Computed values

Calculations on tetragonal ordered AgGe0.5Sn0.5 (P4/mmm, #123) with MACE-MPA-0 (machine-learned potential) yield an enthalpy of formation of 0.1 eV per atom.
Calculations on trigonal SnMo3S6Te2 (P3m1, #156) with BEEF-vdW yield an enthalpy of formation of -0.5 eV per atom.
With vdW-DF3-opt1, we obtain for triclinic AlClI2 (P1, #1) an enthalpy of formation of -1.2 eV per atom.
With r2SCAN+SOC, we obtain for orthorhombic Ti2HfSn (Cmcm, #63) an enthalpy of formation of -0.3 eV per atom.
With PET-OMat-S (machine-learned potential), we obtain for monoclinic TiSn2S2Se4 (C2/m, #12) (remark: doubtful: it includes the strain energy of another functional's geometry) an enthalpy of formation of -0.6 eV per atom.
Calculations on hexagonal Ti3Co2Ni3 (P-62m, #189) with r2SCAN+rVV10 yield an enthalpy of formation of -0.3 eV per atom.
Calculations on cubic PbZn3Te4 (P-43m, #215) with r2SCAN+rVV10+SOC yield an enthalpy of formation of -0.3 eV per atom.
Calculations on tetragonal ordered Mg0.75Zn0.25S (P4/mmm, #123) with DFT (r2SCAN) yield an enthalpy of formation of -1.4 eV per atom.
Calculations on monoclinic MgBe2S3 (Cc, #9) with DFT (r2SCAN) yield an enthalpy of formation of -1.3 eV per atom.
With DFT (LDA), we obtain for tetragonal RbKZnO2 (I4mm, #107) (remark: doubtful: it includes the strain energy of another functional's geometry) an enthalpy of formation of -1.5 eV per atom.
With DFT (r2SCAN), we obtain for triclinic Cd2Mg3ZnO6 (P1, #1) an enthalpy of formation of -2.1 eV per atom.
Calculations on MgSnHg2S4 (Cm) with DFT (r2SCAN) yield an enthalpy of formation of -0.6 eV per atom.